Task: estimate the r²SCAN result for ReNi9Ga2 (space group P4/mmm).
Answer: mean atomic volume 11.2 Å³ per atom